Computed values

According to r2SCAN meta-GGA, the (001) face of monoclinic Fe$_2$Pd$_5$ (space group C2/c, #15) (3.5 Å film) has a magnetic moment per atom of 1.23 Bohr magnetons per atom. According to DFT (PBEsol), a neutral gallium monovacancy (4-fold site) in orthorhombic Sr$_2$Zn$_4$Ga$_3$Ge (space group C222, #21) (30-atom cell, from the pure elements) has an energy of formation of 0.80 eV. According to r2SCAN meta-GGA, the (001) face of cubic TlAt (space group Fm-3m, #225) (14.0 Å film) has a calculated smallest valence-to-conduction band gap at the same k-point of 2.349 eV. According to HSE06 hybrid DFT, triclinic Al$_{12}$GeP$_7$As$_2$Sb$_2$ (space group P1, #1) (middle pair) has a calculated largest energy gap near the Fermi level of 0.912 eV and a calculated energy separation between the highest filled and lowest empty states of 0.000 eV.